DFT results

formula; case; functional; remark; (+/0) CTL below the CBM [eV]; (+/0) CTL above the VBM [eV]
self-trapped holes (a peroxide at charge +2) in amorphous In-Ga-Zn oxide (In:Ga:Zn = 1:2:1); on atoms within a few Å of an O site at the top of the valence band, originally bonded to Zn at 1.89 Å, Zn at 1.92 Å, Zn at 1.94 Å; DD-PBE0; "a learned potential made the glass; not checked against measurements, and a related check on crystals missed; a single hole may be bound too weakly; one site in one model"; 3.15; 0.73